First-principles data

Formula; Space group; Method; Result
Ca4ZrIr; P4/nmm; DFT-PBEsol; "density 3.74 g/cm³; energy above competing phases 30 meV/atom; states at Fermi level 1.39 per eV per atom"
RbBaYWO6; P42/mmc; DFT-r2SCAN; "density 6.68 g/cm³; energy above competing phases 13 meV/atom; cohesive energy 6.17 eV/atom"
ZrSn2O6; P42/mnm; DFT-r2SCAN; "density 6.33 g/cm³; energy above competing phases 47 meV/atom; cohesive energy 5.70 eV/atom"
KBa2CaHf3TaO12; P1; DFT-r2SCAN; "density 7.56 g/cm³; energy above competing phases 25 meV/atom; cohesive energy 6.85 eV/atom"
AuIn3Te5; C222; r2SCAN+rVV10; "density 6.37 g/cm³; energy above competing phases 13 meV/atom; cohesive energy 3.04 eV/atom"
ordered K0.5Na2.5VOS3; Pna21; DFT-PBEsol; "density 2.28 g/cm³; energy above competing phases 11 meV/atom"
ScHfNb4; P-3m1; DFT-PBEsol; "density 8.79 g/cm³; energy above competing phases 81 meV/atom; states at Fermi level 1.21 per eV per atom"
MgZr(BO3)2; R-3; DFT-r2SCAN; "density 3.91 g/cm³; energy above competing phases 16 meV/atom; cohesive energy 6.72 eV/atom"